Computed values

compound & symmetry & system & functional & remark & result \\
\hline
Ca3Sr3As4P2 & P-62m & - & HISS & - & theoretical Eg 0.80 eV \\
Al4GeO8 & C2/m & - & MACE-MPA-0 (machine-learned potential) & - & compression modulus 169 GPa \\
Ta2VC & P63/mmc & - & HSE06 & - & density of states within about 0.2 eV of the Fermi energy 0.729 states/eV per atom \\
Cs2SnCd2Te4 & C2/m & - & r²SCAN & - & harmonic average of the effective mass of holes over crystal directions 0.843 m0 \\
TaNbCrRu & P4mm & - & r2SCAN+rVV10 & doubtful: it includes the strain energy of another functional's geometry & formation energy from the elements -0.22 eV per atom \\
Ta4GaSi & I422 & using the Zr4GaSi cell parameters & r²SCAN & - & density of states within about 0.2 eV of the Fermi energy 0.589 states/eV per atom; orientationally averaged unscreened plasma frequency 3.120 eV; in-plane Drude plasma frequency 2.290 eV; intraband plasma energy for polarisation parallel to the c axis 4.327 eV; ⟨ρλ⟩ (orientational average) 18.88 10⁻¹⁶ Ω m²; ρλ figure of merit for basal-plane transport 30.93 10⁻¹⁶ Ω m² \\
FePbF6 & R-3 & - & PBEsol & - & C13 31.45 GPa; C33 48.89 GPa; C44 42.86 GPa; largest local magnetic moment (spin contribution) 3.350 μ_B; isotropic Poisson ratio (VRH) 0.260; aggregate compressional wave velocity VP 3.859 km/s \\
ScGaN2 & Cm & - & r²SCAN & - & formation energy from the elements -1.22 eV per atom \\